Computed values

Ba3CaMg (Cmcm) by r2SCAN+SOC => density of states within about 0.2 eV of the Fermi level 1.439 states/eV per atom